Compound, Case, Theory, Remark, Segregation energy from the film's middle (negative if favorable) [eV per Hf]
freestanding anatase-phase (I41/amd) TiO2 nanosheet with (101) faces and 6 cation layers, "p(2×1), clean surfaces, 1 Hf on Ti sites per 39 Å², dopants in the top cation layer", r²SCAN on r²SCAN+rVV10 geometries, the same calculation in r2SCAN+rVV10 missed its lab check, -0.056